Simulation summary

Q: What does TASK give for substitutional aluminum (Al_Hf) near the interface in an amorphous HfO2-on-Al2O3 stack, both layers amorphous (d = 5.5 Å from interface 2 into a-HfO2, local coordination 6 × O) (remark: one site in one model; shallow levels aren't counted)?
A: The thermodynamically stable charge state with EF at the valence band maximum of amorphous HfO2 is 1 e and the stable charge state at the CBM of amorphous HfO2 is -1 e.

Task: estimate the TASK result for an O vacancy with added 2 F near the interface of amorphous HfO2 on amorphous SiO2 (2.7 Å into the amorphous HfO2 from interface 1) (remark: one site in one model; shallow levels aren't counted; includes a wider rearrangement of the stack).
Answer: thermodynamically stable charge state with EF at the valence band maximum of amorphous HfO2 2 e and stable charge state at the CBM of amorphous HfO2 0.00 e